DFT results

| formula | space group | case | method | remark | substitution energy E_sub [eV] |
|---|---|---|---|---|---|
| HfWO₄ | Cmmm | In-on-W substitution (In_W), 1 of 4 replaced | WC | doubtful: it includes the strain energy of another functional's geometry | -1.32 |